Calculated properties

| Crystal | Symmetry | Theory | Elastic shear modulus [GPa] | Young's modulus [GPa] | expt. |
|---|---|---|---|---|---|
| monoclinic Lu₅Y₆CuO₁₈ | Cm | r2SCAN | 66 | 172 | - |
| rhombohedral Co₁₆Si₁₅As | R3 | r2SCAN | 126 | 322 | - |
| LuBi2O4Cl | P4/mmm | r2SCAN+U | 43 | 110 | - |
| tetragonal NdRuSi | P4/nmm | r2SCAN+rVV10 | 51 | 128 | - |
| rhombohedral Hf₄TaC₅ | R3̄m | PBEsol | 205 | 490 | - |
| rock-salt CaTe | Fm-3m | r2SCAN | 26 | 65 | - |
| orthorhombic CaNiO₃ | Pnma | r2SCAN | 91 | 233 | - |
| trigonal Ba₂ThSn₂P₄ | P3̄m1 | r2SCAN+rVV10 | 37 | 91 | - |
| double perovskite Sr₂CoNbO₆ | Fm3̄m | r2SCAN | 116 | 288 | - |
| orthorhombic Co₈(TeO₄)(SO₄)₇ | Cmm2 | r2SCAN+U | 40 | 103 | - |
| tetragonal Fe₄Ni₃Pt₂ | I4/mmm | r2SCAN | 77 | 206 | - |
| hexagonal NaMg₄Ta₉Zn₂B₂₄ | P6/mmm | r2SCAN | 49 | 124 | - |
| cubic In₃O₄ | Fd3̄m | r2SCAN | 35 | 98 | - |
| rhombohedral MgNiMn₃O₈ | R3̄m | r2SCAN+U | 74 | 184 | - |
| tungstenite (WS₂) | P6₃/mmc | r2SCAN+D4 | 41 | 100 | WS2 (P63/mmc): Young's modulus 302.4 GPa (monolayer) |
| ilmenite-type NaNbO3 | R-3 | PBEsol | 40 | 103 | - |